DFT results

DFT (r2SCAN) predicts that MgZn6Al2 in Immm has a width of hyperbolic range of 0.00 eV and a mean interband ε2 from 800 to 2500 nm of 76. DFT (r2SCAN) predicts that Rh₂ScSi₂ in I4/mmm has a width of hyperbolic range of 0.00 eV and a mean interband ε2 from 800 to 2500 nm of 31. DFT (r2SCAN) gives Cu₆GeZn₂ in P-1 a width of hyperbolic range of 0.00 eV and a mean interband ε2 from 800 to 2500 nm of 50. DFT (r2SCAN) predicts that GeInPdPt₄ in P4/mmm has a width of hyperbolic range of 0.00 eV and a mean interband ε2 from 800 to 2500 nm of 38. DFT (r2SCAN) gives Ag₂La₅Pt in Pbam a width of hyperbolic range of 0.00 eV and a mean interband ε2 from 800 to 2500 nm of 45. DFT (r2SCAN) gives PdS₄Y₅ in C2/m a width of hyperbolic range of 0.00 eV and a mean interband ε2 from 800 to 2500 nm of 30. DFT (r2SCAN) predicts that MgIrAuZn in Pmmm has a width of hyperbolic range of 0.00 eV and a mean interband ε2 from 800 to 2500 nm of 28. DFT (r2SCAN) gives Ga₃LaZn₃ in P2₁/m a width of hyperbolic range of 0.00 eV and a mean interband ε2 from 800 to 2500 nm of 47. DFT (r2SCAN) predicts that CaGa₄Ni₆ in P-6m2 has a width of hyperbolic range of 0.00 eV and a mean interband ε2 from 800 to 2500 nm of 43. r²SCAN+rVV10 predicts that STe₂Y₃ in P-3m1 has a width of hyperbolic range of 0.00 eV and a mean interband ε2 from 800 to 2500 nm of 22. r²SCAN+rVV10 gives AgGeTeS in Cm a width of hyperbolic range of 0.70 eV and a mean interband ε2 from 800 to 2500 nm of 6.2. DFT (r2SCAN) gives MoPd₂Rh in R3m a width of hyperbolic range of 0.00 eV and a mean interband ε2 from 800 to 2500 nm of 65. DFT (r2SCAN) predicts that Mg6AgAu5 in Cmmm has a width of hyperbolic range of 0.00 eV and a mean interband ε2 from 800 to 2500 nm of 27. DFT (r2SCAN) gives Al₂Pd₃Y₃ in P6₃/mcm a width of hyperbolic range of 0.00 eV and a mean interband ε2 from 800 to 2500 nm of 37. DFT (r2SCAN) predicts that Ga₂InLaPt in P4/nmm has a width of hyperbolic range of 0.00 eV and a mean interband ε2 from 800 to 2500 nm of 29. DFT (r2SCAN) predicts that Ca₂Ga₂Sn in Cmmm has a width of hyperbolic range of 0.00 eV and a mean interband ε2 from 800 to 2500 nm of 22.